{"formula": "YSi2N3", "sg": "Ima2", "xc": "r2SCAN meta-GGA", "formation energy [eV atom⁻¹]": -1.38}
{"formula": "TiIrO4", "sg": "#7", "case": "nonmagnetic calculation", "xc": "r2SCAN meta-GGA", "formation energy [eV atom⁻¹]": -2.07}
{"formula": "olivine Mg2SiO4", "xc": "HSE06 hybrid DFT", "formation energy [eV atom⁻¹]": -2.93, "measured": "formation enthalpy -2175.7 kJ/mol (forsterite, 298 K)"}
{"formula": "Ag2TiNbS4", "sg": "#194", "xc": "r²SCAN+rVV10", "formation energy [eV atom⁻¹]": -1.00}
{"formula": "Mg3HfO5", "sg": "Pmn21", "xc": "r2SCAN meta-GGA", "formation energy [eV atom⁻¹]": -3.19}
{"formula": "AuS", "sg": "#12", "case": "nonmagnetic calculation", "xc": "r²SCAN+rVV10", "formation energy [eV atom⁻¹]": -0.04}
{"formula": "Cu2MoTe5", "sg": "P1", "xc": "r²SCAN+rVV10", "formation energy [eV atom⁻¹]": -0.09}
{"formula": "ordered Sr0.4Ca0.6O", "sg": "#12", "xc": "r2SCAN meta-GGA", "formation energy [eV atom⁻¹]": -3.09}